amorphous InGaZnO4, Zn atom (neighbours O at 1.96, 1.99, 2.12 and 2.43 Å; H at 1.62 Å; nearest metal Ga at 2.78 Å; 1.62 Å from the defect) at an O vacancy with one H 2.1 Å away (charge -1; as H on metal; the missing O was bonded to 1 Ga and 2 Zn; the metals nearest to the vacant site are Zn at 1.4 Å, Ga at 1.6 Å, Zn at 2.8 Å, Zn at 3.4 Å and Zn at 3.6 Å) by LAK ΔSCF on r2SCAN geometries (remark: not checked against measurements; a learned potential made the glass; metals trap two of the electrons, and in HSE06 such forms are almost never as stable as charge +1; without the cell's charged background, about 0.2 eV higher per unit of positive charge) => Zn 2p core-level binding energy shift relative to the Zn average in the defect-free film -0.47 eV